Simulation summary

With r2SCAN meta-GGA, we obtain for hexagonal close-packed Ti (+0.5% biaxial strain in the (11-20) plane) a density of states N(E) averaged over approximately E_F ± 0.2 eV of 0.949 states/eV per atom, a mean magnitude of the group velocity on the Fermi surface of 2.944 10⁵ m/s, an E(ε) − E(0) of 0.187 meV atom⁻¹ and a mean in-plane normal stress in the tension-positive convention of 0.978 GPa.